Simulation summary

PaAg2K2Se4 (C2/m) / r2SCAN+rVV10 / mean Bader basin volume (K) 21.4 Å³ / mean Bader basin volume (Ag) 20.1 Å³ / mean Bader basin volume (Pa) 21.2 Å³ / mean Bader basin volume (Se) 34.0 Å³
Cu2TlK2Cl7 (I4/mmm) / r2SCAN+rVV10 / nearest neighbours (Cu–Cl) 2.39 Å / nearest neighbours (K–Cl) 3.09 Å / nearest neighbours (Tl–Cl) 3.35 Å
UICl2 (Cmcm) / r2SCAN+rVV10 / energy of formation -1.97 eV/atom
Sn3Rh2Ti3 (P-62m) / r2SCAN / plasma frequency 3.22 eV / rms Fermi velocity 3.21 ×10⁵ m/s / resistivity times mean free path 17.4 ×10⁻¹⁶ Ω m² / lowest plasma frequency 2.30 eV / highest plasma frequency 3.59 eV / resistivity times mean free path along best axis 14.7 ×10⁻¹⁶ Ω m²
ZnGa6Sn2 (C2/m) / r2SCAN / elastic constant (C46) -2.5 GPa
SnSrS2 (Pmn21) / r2SCAN+rVV10 shifted to the HSE06 gap / refractive index at 589 nm (along a) 3.58 / refractive index at 589 nm (along b) 3.03 / refractive index at 589 nm (along c) 3.43
PdRhBa2 (P21/m) / r2SCAN / permittivity at 633 nm (ε1) 5.9 / permittivity at 633 nm (ε2) 15
NpLi2Cs2Te4 (C2/m) / r2SCAN+rVV10 shifted to the HSE06 gap / refractive index at 589 nm (at 7° from a) 2.24 / refractive index at 589 nm (at 40° from b) 2.50 / refractive index at 589 nm (at 41° from c) 2.63
SnBeNa2Cl6 (R3) / r2SCAN+rVV10 / mean electron mass 1.80 m_e
AlNiZrLi (F-43m) / r2SCAN shifted to the HSE06 gap / refractive index at long wavelengths 4.57 / electronic permittivity 20.9 / refractive index at 589 nm 4.08 / onset of direct absorption at 1 per μm 1.31 eV / calculated onset above band gap 0.22 eV / onset of direct absorption at 10 per μm 1.49 eV
FeLa2CaO6 (C2/m) / r2SCAN+U / mean spins with what they induce (Fe) 4 μB
V2CuF12 (P-1) / r2SCAN+U+rVV10 / energy above hull 0.0 meV/atom / density 3.63 g/cm³
Zn3Pt2Sc4 (P-3m1) / r2SCAN / resistivity times mean free path along worst axis 23.5 ×10⁻¹⁶ Ω m²
Sc3RhGaAl2Sn2 (Amm2) / r2SCAN / elastic constant (C44) 49.2 GPa / elastic constant (C55) 76.5 GPa / elastic constant (C66) 76.3 GPa
AuPd6Fe2 (C2/m) / r2SCAN / sizes of spin moments (with spin-orbit coupling, Fe) 3.53 μB / sizes of spin moments (with spin-orbit coupling, Pd) 0.26 μB / net spin moment (with spin-orbit coupling) 8.41 μB per formula unit
Zr4InN3 (P63/mmc) / r2SCAN / interband ε2 (0.5 eV) 58 / interband ε2 (0.75 eV) 51 / interband ε2 (1 eV) 53 / interband ε2 (1.25 eV) 46 / interband ε2 (1.5 eV) 34 / interband ε2 (2 eV) 25